gas-phase dissociative ionization e⁻ + CuCp(NMe3) → CuCp⁺ + NMe3 + 2 e⁻
functional: B2GP-PLYP-D3(BJ)//ωB97X-D3(BJ)
remark: not checked against measurements
0 K thermochemical threshold energy: 9.27 eV

gas-phase dissociative ionization e⁻ + GeMe2Br → GeMeBr⁺ + CH3 + 2 e⁻
functional: CCSD(T)//ωB97X-D3(BJ)
remark: not checked against measurements
0 K thermochemical threshold energy: 10.43 eV

the gas-phase ion-pair formation e⁻ + MoCl5(OMe2) → MoCl5⁻ + Me2O⁺ + e⁻
functional: PBE0-D3(BJ)//ωB97X-D3(BJ)
remark: not checked against measurements
0 K thermochemical threshold energy: 6.09 eV

the gas-phase ion-pair formation e⁻ + Te(OH)(OEt) → Te(OH)⁻ + OEt⁺ (rearranged) + e⁻
functional: CCSD(T)//ωB97X-D3(BJ)
remark: not checked against measurements
0 K thermochemical threshold energy: 6.96 eV

the gas-phase dissociative electron attachment e⁻ + MoCp2(OMe) → MoCp2 + OCH3⁻
functional: B2GP-PLYP-D3(BJ)//ωB97X-D3(BJ)
remark: not checked against measurements
0 K thermochemical threshold energy: 1.33 eV

gas-phase dissociative ionization e⁻ + Se(NMe2)2 → Se(NMe2) + NMe2⁺ + 2 e⁻
functional: B2GP-PLYP-D3(BJ)//ωB97X-D3(BJ)
remark: not checked against measurements; a ground state's spin is unsure; the ion is taken intact, though it has a lower isomer
0 K thermochemical threshold energy: 10.58 eV

the gas-phase dissociative electron attachment e⁻ + SnH3(OH) → SnH2(OH) + H⁻
functional: B2GP-PLYP-D3(BJ)//ωB97X-D3(BJ)
remark: not checked against measurements
0 K thermochemical threshold energy: 2.56 eV

the gas-phase dissociative electron attachment e⁻ + BCl3(NMe3) → BCl3⁻ + NMe3
functional: r2SCAN-D4//ωB97X-D3(BJ)
remark: not checked against measurements
0 K thermochemical threshold energy: 0.57 eV

the gas-phase dissociative ionization e⁻ + WO2Et2 → WO2Et + C2H5⁺ + 2 e⁻
functional: ωB97M-V//ωB97X-D3(BJ)
remark: not checked against measurements
0 K thermochemical threshold energy: 11.18 eV

gas-phase dissociative ionization e⁻ + HfH(vinyl)3 → HfH(vinyl)2 + C2H3⁺ + 2 e⁻
functional: CCSD(T)//ωB97X-D3(BJ)
remark: not checked against measurements
0 K thermochemical threshold energy: 12.41 eV

reaction CHF₂OCH₃(g) + e⁻ → CHF₂O⁻(g) + CH₃(g), parent molecule: difluoromethyl methyl ether
functional: ωB97M-V//ωB97X-D3(BJ)
remark: not checked against measurements
0 K thermochemical threshold energy: 0.21 eV

the gas-phase dissociative electron attachment e⁻ + GeCp(OH) → GeCp + OH⁻
functional: B2GP-PLYP-D3(BJ)//ωB97X-D3(BJ)
remark: not checked against measurements
0 K thermochemical threshold energy: 2.59 eV